| Compound | System | Theory | Remark | pre-reaction coadsorption energy of the two molecules (negative values indicate binding) [eV] | ΔE on going from isolated reactants to isolated products at the preferred site among those tested [eV] |
|---|---|---|---|---|---|
| amorphous SiO2 with 4.1 Si-CH3 per nm² | etch step (*O)2Si(CH3)2 + HF(g) + HF(g) → (*O)SiF(CH3)2 + *OH + HF(g) (HF breaking the Si-O back bond, with a second HF as the proton's relay), at the Si that starts bonded to O at 1.64, O at 1.65, C at 1.84 and C at 1.85 Å, whose 1.65 Å bond breaks, 1.45 nm² cell | RPBE//r2SCAN+rVV10 | not checked against measurements; one patch of a glass that a learned potential made; one site of one small amorphous model | -0.41 | -1.55 |